Compound, Case, Theory, Remark, Result
amorphous SiO2 with 4.1 OH/nm², "reaction O-H* + SiMe3Cl → O-SiMe2Cl* + CH4 (first ligand exchange), 1.45 nm² cell", transition-state theory on RPBE//r2SCAN+rVV10, r2SCAN+rVV10 missed its lab check on barriers; one patch of a glass that a learned potential made, "log10 of the rate of crossing the barrier in s⁻¹ (from the gas at 1 Torr, per free site, 100 °C) -28.8; log10 of the rate of crossing the barrier in s⁻¹ (from the gas at 1 Torr, per free site, 200 °C) -22.7; log10 of the rate of crossing the barrier in s⁻¹ (from the gas at 1 Torr, per free site, 300 °C) -18.6; log10 of the rate of crossing the barrier in s⁻¹ (from the gas at 1 Torr, per free site, 400 °C) -15.8"
"Si(001)-(2×1):H surface with SB steps of the rebonded type, bare only at the reaction site", "reaction GeH3CH3(g) → GeH2CH3* + H* (dissociative adsorption) at two neighbouring rebonded atoms at a step's foot (bare Si and bare Si), 4.73 nm² cell", transition-state theory on rev-vdW-DF2//r2SCAN+rVV10, r2SCAN+rVV10 missed its lab check on barriers, "log10 of the rate of crossing the barrier in s⁻¹ (from the gas at 1 Torr, per free site, 600 °C) 4.5; log10 of the rate of crossing the barrier in s⁻¹ (from the gas at 1 Torr, per free site, 800 °C) 4.1; log10 of the rate of crossing the barrier in s⁻¹ (from the gas at 1 Torr, per free site, 1000 °C) 3.9; log10 of the rate constant of crossing the barrier in s⁻¹ (from the adsorbed state, 400 °C) 11.8; log10 of the rate constant of crossing the barrier in s⁻¹ (from the adsorbed state, 600 °C) 11.9; log10 of the rate constant of crossing the barrier in s⁻¹ (from the adsorbed state, 800 °C) 12.0"
Si(001)-(2×1):Cl, "reaction SiH2(g) + Cl* → SiH2Cl* (insertion in a surface bond) at a surface Ge atom next to Si, 2.36 nm² cell", transition-state theory on rev-vdW-DF2//r2SCAN+rVV10, not checked against measurements; a higher saddle may lie on the way; a lower path may exist; a structure isn't fully relaxed, "log10 of the rate of crossing the barrier in s⁻¹ (from the gas at 1 Torr, per free site, 800 °C) 4.7; log10 of the rate of crossing the barrier in s⁻¹ (from the gas at 1 Torr, per free site, 1000 °C) 4.3"